{"formula": "TiHg", "sg": "P4/nmm", "case": "no spin", "xc": "DFT-r2SCAN", "ρ [g/cm^3]": 11.05, "atomization energy per atom [eV/atom]": 2.64, "total density of states (TDOS) at E_F [per eV per atom]": 0.657}
{"formula": "rock salt hafnium monocarbide", "xc": "r2SCAN+rVV10", "volume per atom [Å³/atom]": 12.4}
{"formula": "alpha-yttrium pyrosilicate", "lab value": "Y2Si2O7 (γ, P21/c): bulk modulus = 112 GPa (ceramic)", "xc": "DFT-PBEsol", "K_0 [GPa]": 110}
{"formula": "MAB phase Mo2AlB2", "sg": "Cmmm", "case": "(041) surface", "xc": "DFT (LDA)", "work function [eV]": 4.83}
{"formula": "La₃GaN", "sg": "Pm3̄m, no. 221", "xc": "r2SCAN+rVV10", "ΔH_f [eV/atom]": -0.98}
{"formula": "LiAg23RuSb7O32", "sg": "C2", "case": "(110) surface", "xc": "DFT-r2SCAN", "remark": "perhaps lowered by a distortion", "surface energy per unit area [J/m^2]": 0.71}
{"formula": "Be₂SbI", "sg": "I4̄2d, no. 122", "xc": "DFT-r2SCAN", "total magnetic moment per atom [μ_B/atom]": 0.00}
{"formula": "MnTiO₄", "sg": "P2/c, no. 13", "xc": "r2SCAN+U", "theoretical minimum direct energy gap [eV]": 2.00}
{"formula": "ZrTa₂SnC₂", "sg": "P6̄m2, no. 187", "xc": "DFT-r2SCAN", "total magnetic moment per atom [μ_B/atom]": 0.00}
{"formula": "TiPd₈Zn₇", "sg": "P4/mmm, no. 123", "xc": "DFT-r2SCAN", "ΔH_f [eV/atom]": -0.58}
{"formula": "pseudocubic Si3P4", "sg": "P-43m", "xc": "LAK", "ΔH_f [eV/atom]": -0.12}
{"formula": "aluminium phosphate", "sg": "R3̄, no. 148", "xc": "DFT-HSE06", "theoretical minimum direct energy gap [eV]": 7.31}
{"formula": "CdBeSe₂", "sg": "I4̄2d, no. 122", "case": "neutral vacant Cd site (VCd)", "xc": "r2SCAN+rVV10", "change in total cell magnetization due to one vacancy [μ_B]": 1.75}
{"formula": "Li4MoO5", "sg": "P-1", "case": "ion: O, by: vacancy, directions: 1", "xc": "a search for hops corrected in HSE06 (with a learned potential, which alone relaxed some or all structures)", "remark": "here with no correction for the supercell's size", "HSE06 hybrid-functional diffusion barrier of oxygen vacancies along the easiest route [eV]": 1.92}
{"formula": "CsHf₂Te₃Se", "sg": "P2₁/m, no. 11", "xc": "DFT (LDA)", "volume per atom [Å³/atom]": 33.3}
{"formula": "inverse perovskite lithium barium hydride", "xc": "DFT-r2SCAN", "ΔH_f [eV/atom]": -0.63}
{"formula": "BaNiP", "sg": "P6₃/mmc, no. 194", "case": "(101̄2) surface, spin-unpolarized", "xc": "DFT-r2SCAN", "surface energy per unit area [J/m^2]": 0.71}
{"formula": "Mg₂NiN₂", "sg": "R3̄m, no. 166", "xc": "DFT-HSE06", "theoretical minimum direct energy gap [eV]": 3.02}
{"formula": "TiPd₆Ge", "sg": "Fm3̄m, no. 225", "xc": "DFT-r2SCAN", "volume per atom [Å³/atom]": 14.8}
{"formula": "Hf₃TeSe", "sg": "I4mm, no. 107", "xc": "DFT-PBEsol", "K_0 [GPa]": 72}
{"formula": "LiZn2BO4", "sg": "I-42m", "xc": "DFT-r2SCAN", "ρ [g/cm^3]": 4.64, "E_compound − E_competing phases [meV/atom]": 32, "atomization energy per atom [eV/atom]": 4.83}
{"formula": "Cu₁₁Mg₂BeInSn₅Te₂₀", "sg": "I4̄, no. 82", "case": "H interstitial (Hᵢ)", "xc": "r2SCAN+rVV10", "E_b of one added H atom [eV]": -1.12, "volume change on inserting one H atom [Å³]": 14.7}
{"formula": "CuAl₂₁S₃₂", "sg": "P4̄m2, no. 115", "xc": "derived from HSE06, and from the study of doping limits (r2SCAN+rVV10, against HSE06's band edges)", "Fermi energy range ΔE_F between the two doping limits [eV]": 0.41}
{"formula": "Ir₃Si", "sg": "I4/mcm, no. 140", "xc": "DFT-r2SCAN", "elastic shear modulus [GPa]": 121, "Young's modulus [GPa]": 324}
{"formula": "Zr₆GeSb", "sg": "P4̄, no. 81", "xc": "DFT-r2SCAN", "mean E_vac for a set of vacancies [eV]": 1.82}
{"formula": "Sr₃AlHO₄", "sg": "I4/mcm, no. 140", "xc": "r2SCAN+rVV10", "theoretical band gap [eV]": 5.21}
{"formula": "Mo₆AlSi", "sg": "Pm3̄, no. 200", "xc": "DFT-r2SCAN", "K_0 [GPa]": 250}
{"formula": "AgCuZrTe₃", "sg": "C2/m, no. 12", "xc": "r2SCAN+rVV10", "ΔH_f [eV/atom]": -0.59}
{"formula": "MoNi₂₀Zn₂B₆", "sg": "Imm2, no. 44", "xc": "DFT-r2SCAN", "remark": "the magnetic order is undecided", "total magnetic moment per atom [μ_B/atom]": 0.03}
{"formula": "HfSiAs", "sg": "I4/mmm, no. 139", "case": "(001) surface", "xc": "DFT-r2SCAN", "surface energy per unit area [J/m^2]": 0.99}
{"formula": "ordered ZnSe₀.₂₅S₀.₇₅", "sg": "P4̄3m, no. 215", "xc": "DFT-r2SCAN", "theoretical minimum direct energy gap [eV]": 2.40}
{"formula": "LiSbTe₂", "sg": "R3̄m, no. 166", "xc": "r2SCANh", "theoretical band gap [eV]": 1.29}